Calculated properties

Ta2WMo2 in Fmmm, No. 69; PET-OMat-S (machine-learned potential); atomic volume 17 Å^3/atom
SnGeSi2O8 in P1, +1.2% biaxial strain in the (001) plane; PW91; atomic volume 15 Å^3/atom